Calculated properties

DFT-PBEsol gives the (311) face of Cu3Au-type MgPt₃ (10.6 Å thick film) a surface energy of 2.11 J/m2.

HSE03 gives the (010) face of Ba-Au-Cu compound Ba₂AuCu (Amm2) (11.3 Å thick film) (remark: doubtful: it includes the strain energy of another functional's geometry) a surface energy of 0.52 J/m2.

DFT-PBEsol predicts that the (100) face of lutetium cobalt hydride LuCoH₃ (Cmcm) (3.5 Å thick film) has a surface energy of 1.53 J/m2.

vdW-DF2 gives the (001) face of tin oxide SnO₂ (Pnma) (5.6 Å thick film) (remark: doubtful: it includes the strain energy of another functional's geometry) a surface energy of 0.70 J/m2.

DFT-r2SCAN gives the (100) surface of LaRhSn2 (Cmcm) (4.5 Å film) a surface energy of 0.91 J/m2.

HISS gives the (100) face of Al₃AsSb₂ (I4̄m2) (6.4 Å thick film) (remark: doubtful: it includes the strain energy of another functional's geometry) a surface energy of 0.77 J/m2.

SevenNet-0 (machine-learned potential) gives the (010) face of AsGa₃NSb (Imm2) (9.8 Å thick film) a surface energy of 0.24 J/m2.

DFT-r2SCAN gives the (101̄0) face of Y-Ga-Al compound YGa₃Al₂ (P3̄m1) (7.8 Å thick film) a surface energy of 0.93 J/m2.

LDA (VWN) predicts that the (110) surface of ZrPd2In (P4/mmm) (4.8 Å film) (remark: doubtful: it includes the strain energy of another functional's geometry) has a surface energy of 1.28 J/m2.

DFT-r2SCAN predicts that the (101̄1) face of yttrium manganese germanide YMn₆Ge₆ (P6/mmm) (3.9 Å thick film) has a surface energy of 1.27 J/m2.

DFT-HSE06 gives the (110) face of La-Sc-Pd compound LaScPd₂ (P4/mmm) (4.8 Å thick film) (remark: doubtful: it includes the strain energy of another functional's geometry) a surface energy of 0.81 J/m2.

PET-OMat-S (machine-learned potential) predicts that the (010) face of nickel germanide Ni₅Ge (Cmmm) (10.4 Å thick film) has a surface energy of 2.41 J/m2.

DFT-HSE06 gives the (100) surface of InBi3Te4 (I4/mmm) (6.4 Å film) (remark: doubtful: it includes the strain energy of another functional's geometry) a surface energy of 0.20 J/m2.

DFT-r2SCAN gives the (001) surface of CoSi (P21/c) (9.0 Å film) a surface energy of 1.96 J/m2.

PET-OMat-S (machine-learned potential) gives the (100) face of Mn-Co-Ni compound MnCoNi₂ (I4/mmm) (3.5 Å thick film) a surface energy of 2.16 J/m2.

PET-MAD-S 1.6 (machine-learned potential) gives the (100) face of Mg-Ag-Cu compound MgAgCu₂ (I4/mmm) (7.7 Å thick film) a surface energy of 1.23 J/m2.

r²SCAN+SOC gives the (112̄0) face of lanthanum iridium arsenide LaIrAs₂ (R3̄m) (4.1 Å thick film) (remark: doubtful: it includes the strain energy of another functional's geometry) a surface energy of 1.04 J/m2.

PET-OMat-S (machine-learned potential) gives the (100) face of Cl₄Cs₂I₂Nb (I4/mmm) (3.9 Å thick film) a surface energy of 0.07 J/m2.

DFT-PBEsol predicts that the (010) face of BrF₂NaSn (P2₁/m) (4.0 Å thick film) has a surface energy of 0.15 J/m2.

HSE12s predicts that the (11-20) surface of MgSc4PdCu2 (R-3m) (9.3 Å film) (remark: doubtful: it includes the strain energy of another functional's geometry) has a surface energy of 1.22 J/m2.

rVV10 predicts that the (110) face of Sr-Mg-La-In compound SrMgLaIn (P4mm) (13.9 Å thick film) (remark: doubtful: it includes the strain energy of another functional's geometry) has a surface energy of 0.72 J/m2.

DFT-HSE06 predicts that the (101) face of CuAu-type IrNb (6.9 Å thick film) (remark: doubtful: it includes the strain energy of another functional's geometry) has a surface energy of 2.65 J/m2.

DFT-r2SCAN predicts that the (001) face of B1 NZr (20.5 Å thick film) has a surface energy of 1.56 J/m2.

DFT-PBEsol gives the (100) surface of alpha-TeO2 (P41212) (9.7 Å film) a surface energy of 0.47 J/m2.

r²SCAN+SOC predicts that the (010) face of Sr-Zn-Sn compound SrZnSn₂ (P2₁/m) (4.5 Å thick film) (remark: doubtful: it includes the strain energy of another functional's geometry) has a surface energy of 0.63 J/m2.

DFT-PBEsol gives the (010) surface of CaMgAuIn (Cmc21) (15.6 Å film) a surface energy of 0.78 J/m2.

r²SCAN+SOC predicts that the (110) surface of Ca2LaCu4Ga2 (C2/m) (7.8 Å film) (remark: doubtful: it includes the strain energy of another functional's geometry) has a surface energy of 1.10 J/m2.

PET-MAD-S 1.6 (machine-learned potential) predicts that the (110) face of Ga₂GeTe (I4̄2d) (12.6 Å thick film) has a surface energy of 0.62 J/m2.

PBEsol+D3(BJ) gives the (112̄0) face of CGePb₂ (R3m) (4.0 Å thick film) (remark: doubtful: it includes the strain energy of another functional's geometry) a surface energy of 0.68 J/m2.

PBEsol+D3(BJ) gives the (001) face of monazite-type O₄SeSr (10.4 Å thick film) (remark: doubtful: it includes the strain energy of another functional's geometry) a surface energy of 0.57 J/m2.

r²SCAN+SOC gives the (100) surface of Ti2Se (C2/m) (6.9 Å film) (remark: doubtful: it includes the strain energy of another functional's geometry) a surface energy of 1.03 J/m2.

PET-OMat-S (machine-learned potential) predicts that the (110) face of Rh-Pt-Ni-Al compound RhPt₂Ni₂Al₅ (P4/mmm) (6.2 Å thick film) has a surface energy of 1.36 J/m2.